Computed values

1. cubic PuPt2 (space group Fd-3m): SOGGA magnetic moment per atom 1.69 μB/atom
2. tetragonal MnFe5Pt2 (space group I4/mmm): LDA magnetic moment per atom 1.99 μB/atom
3. hexagonal FeMg6Ge2 (space group P-62m), (11-20)-plane biaxial strain: -4.5%, cell clamped out of plane: r2SCAN magnetic moment per atom 0.20 μB/atom
4. rhombohedral Co5In2Ni (space group R3m), (10-10)-plane biaxial strain: +2%, cell clamped out of plane: PBEsol magnetic moment per atom 1.07 μB/atom
5. rhombohedral FeIn2SnO6 (space group R-3), opposite spins on successive (10-10) layers: HISS magnetic moment per atom 0.00 μB/atom
6. tetragonal MgMn4S4Te (space group I-4m2): MS2 magnetic moment per atom 2.00 μB/atom
7. Co2Al3 (space group I4/mmm), at 1.5 GPa: BLYP magnetic moment per atom 0.20 μB/atom
8. rhombohedral Fe2Co2Ni (space group R3m): TPSS magnetic moment per atom 1.79 μB/atom
9. trigonal VPt4S3Se7 (space group P3m1): r²SCAN+D3(BJ) magnetic moment per atom 0.08 μB/atom
10. orthorhombic Ba2InMnO5 (space group Ima2): r2SCAN magnetic moment per atom 0.44 μB/atom
11. tetragonal Mn3Fe7Ni2Pd2 (space group P4mm): GAM (remark: doubtful: the result may owe much to the strain of another method's geometry) magnetic moment per atom 2.24 μB/atom
12. monoclinic KRuO3 (space group P21/c), (001)-plane biaxial strain: +1%, cell clamped out of plane: r2SCAN (remark: doubtful: two programs disagree under PBEsol) magnetic moment per atom 0.20 μB/atom
13. trigonal Ag2CrS2F (space group P-3m1), spin-parallel state: HSE06 magnetic moment per atom 0.50 μB/atom
14. orthorhombic Fe4Co2PdNi3 (space group Amm2): BEEF-vdW magnetic moment per atom 1.63 μB/atom
15. tetragonal Ta5VPt2 (space group P-4m2): PBEsol magnetic moment per atom 0.08 μB/atom
16. HfZrFe4 (space group P-3m1), on the lattice of HfTiFe4: r2SCAN (remark: doubtful: two programs disagree under PBEsol) magnetic moment per atom 1.18 μB/atom
17. orthorhombic Fe3B (space group Pnma), +1.5% uniaxial deformation along [001]: EV93 magnetic moment per atom 1.50 μB/atom
18. L12 TiCo3 (space group Pm-3m), +1.5% equibiaxial strain in (110): LDA+SOC magnetic moment per atom 0.12 μB/atom
19. orthorhombic TaCo6Ti5 (space group Cmmm), at 20 GPa: r2SCAN magnetic moment per atom 0.52 μB/atom
20. tetragonal Ti2FeIr2CuGa2 (space group P-4m2), -1.5% equibiaxial strain in (001): PBEsol magnetic moment per atom 0.02 μB/atom
21. monoclinic Fe3Ni (space group P2/m), +2% uniaxial deformation along [100]: LDA (VWN) magnetic moment per atom 1.99 μB/atom
22. tetragonal W2MnPtNi2 (space group P4mm), -1.6% equibiaxial strain in (100): PBEsol magnetic moment per atom 0.00 μB/atom
23. orthorhombic MnPt2Al (space group Cmmm), (010)-plane biaxial strain: +3%, cell clamped out of plane: r2SCAN (remark: not the ground state) magnetic moment per atom 1.14 μB/atom
24. hexagonal Mn3S2Se (space group P63mc): PBEsol magnetic moment per atom 2.46 μB/atom
25. CoNi4Al5 (space group P3m1), at 8 GPa: HSE06 magnetic moment per atom 0.23 μB/atom
26. monoclinic Nb2CoAl4 (space group Cm), opposite spins on successive (110) layers: r²SCAN+rVV10 magnetic moment per atom 0.00 μB/atom
27. orthorhombic MnFePtCo (space group Imm2), -2.4% uniaxial deformation along [100]: LDA magnetic moment per atom 0.00 μB/atom
28. tetragonal VMnPd6 (space group P4/mmm): PBEsol magnetic moment per atom 0.59 μB/atom
29. rhombohedral FeZnPb2O6 (space group R3), +3% uniaxial deformation along [0001]: PBEsol magnetic moment per atom 0.41 μB/atom
30. InGaCrAlO6 (space group R3), spins up-up-down: PBEsol+U magnetic moment per atom 0.10 μB/atom
31. triclinic C7H7Cl2CuN7 (space group P-1), at 1.5 GPa: LDA magnetic moment per atom 0.04 μB/atom
32. tetragonal VRuCoAl (space group P4mm), at the lattice parameters of VRuCoGa: LDA magnetic moment per atom 0.00 μB/atom